Calculated properties

compound, theory, remark, result
Pt₃Te₄(0001) on top of CaO₂H₂(0001), r²SCAN+rVV10 with HSE06 band edges, this method failed a lab check: a barrier's change between two metals on one substrate, n-SBH 4.79 eV; p-SBH 1.35 eV
Mo(110) on HfO2(001) (tetragonal zirconia structure), r²SCAN+rVV10 with HSE06 band edges, -, n-SBH 2.04 eV
NbS₂/ML WSSe (Se side down) junction, r²SCAN+rVV10 with HSE06 band edges, "this method failed a lab check: a barrier's change between two contacts, against spectra", n-SBH 1.99 eV; p-SBH -0.0629 eV
Ti₃Al(10-10) on top of PbO(100), r²SCAN+rVV10 with HSE06 band edges, this method failed a lab check: a barrier's change between two metals on one substrate, n-SBH 0.462 eV; p-SBH 2.44 eV